With rev-vdW-DF2, we obtain for the reaction (CH3)2NNH2* → N(CH3)2* + NH2* on Ir(111) precovered with 7.8 NH per nm² (1.03 nm² cell) (remark: this method missed its lab check on clean surfaces' barriers; the layer has a lower arrangement that the search missed; any barrier to entering the layer is left out) an energy of the transition state relative to the gas-phase reactant of -0.05 eV.
Calculations on RuCl2(CO)3(ads) → RuCl2(CO)2(ads) + CO(ads) on Al-covered Ru(0001), initial Al coverage 13.8 atoms nm⁻² (periodic surface cell of 1.02 square nanometres) with RPBE//rev-vdW-DF2 (remark: the surface itself rearranges; only an estimate, as no saddle converged) yield an energy of the transition state relative to the gas-phase reactant of -0.79 eV and an energy of the transition state less that on the clean surface, both relative to the gas of 1.71 eV.
Calculations on the conversion of surface-bound CH3CH2I to surface-bound C2H5 and one I adatom on Rh(111) with acac preadsorbed at an areal density of 1.9 nm⁻² (1.57 nm² cell, acac: acetylacetonate) with r2SCAN+rVV10//rev-vdW-DF2 (remark: the same calculation in rev-vdW-DF2 missed its lab check on clean surfaces' barriers; any barrier to entering the layer is left out; the slab's lower magnetic state isn't used) yield an energy of the transition state relative to the gas-phase reactant of -0.97 eV.
With RPBE//rev-vdW-DF2, we obtain for the reaction SiH3Cl* → SiH3* + Cl* on Si-terminated PtSi(011) (axes b < a < c) precovered with 5.1 F per nm² (periodic surface cell of 1.58 square nanometres) an energy of the transition state relative to the gas-phase reactant of 2.18 eV and an energy of the transition state less that on the clean surface, both relative to the gas of 1.30 eV.
With r2SCAN+rVV10//rev-vdW-DF2, we obtain for the reaction Mo(CH2CHCH2)Cp(CO)2* → Mo(CH2CHCH2)Cp(CO)* + CO* on Mo(321) precovered with 10.8 O per nm² (periodic surface cell of 1.67 square nanometres) (remark: the same calculation in rev-vdW-DF2 missed its lab check on clean surfaces' barriers; the barrier may be far too high, as the path may not begin at the reactant's lowest pose; the saddle has no imaginary mode on a rigid slab) an energy of the transition state relative to the gas-phase reactant of 0.10 eV.
Calculations on the reaction Cu(hfac)2* → Cu(hfac)* + hfac* on Al-terminated θ-CuAl2(001) precovered with 1.6 CH3CH(CH2)CH3 per nm² (1.83 nm² cell, hfac: hexafluoroacetylacetonate) with r2SCAN+rVV10//rev-vdW-DF2 (remark: the same calculation in rev-vdW-DF2 missed its lab check on clean surfaces' barriers; the layer has a lower arrangement that the search missed; the saddle has no imaginary mode on a rigid slab; the surface itself rearranges) yield an energy of the transition state relative to the gas-phase reactant of -6.62 eV and an energy of the transition state less that on the clean surface, both relative to the gas of -0.65 eV.
Calculations on the reaction WOCl4* → WCl4* + O* on Si-terminated tetragonal WSi2(112) precovered with 18.5 W per nm² (1.24 nm² cell) with optB88-vdW//rev-vdW-DF2 (remark: the same calculation in rev-vdW-DF2 missed its lab check on clean surfaces' barriers; the barrier may be far too high, as the path may not begin at the reactant's lowest pose; the saddle has no imaginary mode on a rigid slab; the layer is metastable; further bonds break past the saddle) yield an energy of the transition state relative to the gas-phase reactant of -6.56 eV.
With RPBE//rev-vdW-DF2, we obtain for the reaction Ni(iPr-amd)2* → Ni(iPr-amd)* + iPr-amd* on Ni/Si-terminated NiSi(111) precovered with 3.9 CH3 per nm² (1.54 nm² cell, iPr-amd: N,N'-diisopropylacetamidinate) (remark: the surface itself rearranges; the layer rearranges into a higher form than its reference, and a lower one may exist; a lower path may have been missed; any barrier to entering the layer is left out) an energy of the transition state relative to the gas-phase reactant of 3.22 eV.